La3Rh2NiSn3 (P-62m), (10-10) surface, 19.4 Å film | DFT-LDA | DOS within ~0.2 eV of EF 0.622 states/eV per atom
LuSc3C3 (Cc) | r²SCAN+SOC (remark: doubtful: it includes the strain energy of another functional's geometry) | energy relative to the composition-weighted average of Sc4C3 and Lu4C3 in their I-43d forms 8.380 meV per atom
tetragonal Cs2SrCdAs2 (P-4m2, tetragonal) | PET-OMAD-S+D3(BJ) (machine-learned potential) | B0 27 GPa
rhombohedral Rb2K2BeAs2 (R-3m, rhombohedral), (11-20) slab, 5.7 Å thick | HSE | computed direct gap Eg,dir 0.904 eV
PdPS (P213) | GGA-PBEsol | wavenumber of the lowest-lying optical phonon at the Brillouin zone centre (negative if imaginary) 115.6 cm^-1
orthorhombic Ca2HFBrCl (I212121, orthorhombic) | optB88-vdW | computed VBM–CBM gap 4.32 eV
tetragonal CuGaBr4 (I-4, tetragonal), neutral Br vacancy, 30-atom supercell | GGA-PBEsol | total spin moment ms of the cell 1 μ_B | maximum local spin moment 0.248 μ_B
tetragonal Ru2PtAl3 (P4/mmm, tetragonal), (101) slab, 11.4 Å thick | SCAN+rVV10 (remark: doubtful) | DOS within ~0.2 eV of EF 0.471 states/eV per atom